DFT results

Crystal, Symmetry, Case, Method, Remark, Result
rhombohedral CaMgAg3AuIn2, #160, R3m order with 17% unlike pairs, DFT (LDA), -, electronic density of states near the Fermi level (within about 0.4 eV) 0.321 states/eV per atom
monoclinic OsGaO4, #14, -0.5% biaxial strain in the (100) plane, DFT-r2SCAN, -, electronic density of states near the Fermi level (within about 0.4 eV) 0.523 states/eV per atom; E_strain 0.785 meV per atom; average in-plane stress (tensile positive) -2.207 GPa
cubic InCr4NiSe8, #216, "+2.25% uniaxial strain along [001], other dimensions held", BEEF-vdW, -, electronic density of states near the Fermi level (within about 0.4 eV) 0.486 states/eV per atom; DOS spin polarization near E_F -10.89 %; largest single-site spin moment (m_max) 3.058 μ_B
rhombohedral CaPd4O8, #166, +3% biaxial strain in the (0001) plane, DFT (LDA), "doubtful: the average over energy may be far from the value at the Fermi level itself, and can even change the other way", electronic density of states near the Fermi level (within about 0.4 eV) 0.714 states/eV per atom